DFT results

We ran ωB97M-V//ωB97X-D3(BJ) on gaseous ScH(OiPr)2 (name: hydridodiisopropoxoscandium) and found that its H 1s character of the orbital vacated on vertical ionization is 66 %, its Sc 4s character of the orbital vacated on vertical ionization is 11 %, its O 2p character of the orbital vacated on vertical ionization is 10 %, its Sc 3d character of the orbital vacated on vertical ionization is 6 %, its proportion of the orbital vacated on vertical ionisation lying outside the occupied shells of the free atoms is 4 % and its RMS radius of the vertically ionized orbital is 1.6 Å.